First-principles data

trigonal Ga2 In2 S2 Se1 Te1 (space group P31m, No. 157) by LDA (remark: doubtful: it includes the strain energy of another functional's geometry) => alloy formation enthalpy from the P-6m2 parent compounds InGaSSe and InGaSTe 1.123 meV per atom